First-principles data

CaWO4 (calcium tungsten oxide) (P2/c, monoclinic), (010) surface, terminated by 2 O, with Ca beneath | r2SCAN | tensile surface stress averaged over directions: 0.3 N/m
α-phosphorus(V) nitride(20-1) surface (C2/c, monoclinic), terminated by a half layer of P, with P and N beneath | r2SCAN | tensile surface stress averaged over directions: -0.4 N/m
Na2Zn2O3(010) surface (P2_1/c, monoclinic), Na-terminated, with Zn beneath | r2SCAN | tensile surface stress averaged over directions: -0.7 N/m
beta-gold monoselenide(001) surface, terminated by a half layer of Au, with Se beneath | r2SCAN+rVV10 | tensile surface stress averaged over directions: 0.0 N/m
NaMn(CN)3(11-20) surface (R-3, rhombohedral), terminated by N (out of CN2), with C, N, CN (out of CN2), C, Na2Mn2, C and CN2 beneath | r2SCAN | tensile surface stress averaged over directions: 0.3 N/m
Ca2ZnSi3(001) surface (Fmmm, orthorhombic), terminated by a half layer of Ca, with 2 Si beneath | r2SCAN | tensile surface stress averaged over directions: 0.6 N/m
Sc4GeSe3(100) surface (I4/mmm, tetragonal), Sc4GeSe3-terminated, with Sc4GeSe3 beneath | r2SCAN | tensile surface stress averaged over directions: 1.6 N/m
Cu6Ge(11-20) surface (R-3m, rhombohedral), Cu6Ge-terminated, with Cu6Ge beneath | r2SCAN | tensile surface stress averaged over directions: 2.4 N/m
CdBeS2(102) surface (I-42d, tetragonal), S-terminated, with Cd2Be2S2 beneath | r2SCAN | tensile surface stress averaged over directions: 0.1 N/m
Cr2AlB2 MAB phase(110) surface, terminated by a half layer of Al, with B beneath | r2SCAN | tensile surface stress averaged over directions: 1.1 N/m
4H-elemental silver(10-11) surface, terminated by a half layer of Ag, with Ag and Ag beneath | r2SCAN | tensile surface stress averaged over directions: 1.0 N/m
CaPdSi(001) surface (P2_1/c, monoclinic), Pd-terminated, with Ca beneath | r2SCAN | tensile surface stress averaged over directions: 1.5 N/m
Mg5Rh (C2/m), (20-1) surface, ending in half a plane of Mg over Mg and Mg | r2SCAN | tensile surface stress averaged over directions: 1.1 N/m
Mg2Cd3Se5(001) surface (I-4m2, tetragonal), terminated by a half layer of Cd, with Se, Mg, Se, Cd, Se and Cd beneath | r2SCAN+rVV10 | tensile surface stress averaged over directions: -0.1 N/m
CuSe2O5 (copper(II) diselenite) (C2/c, monoclinic), (100) surface, Se-terminated, with 2 O beneath | r2SCAN+rVV10 | tensile surface stress averaged over directions: -0.1 N/m
DyOs2Si2(103) surface (I4/mmm, tetragonal), Os-terminated, with Si beneath | r2SCAN | tensile surface stress averaged over directions: 0.4 N/m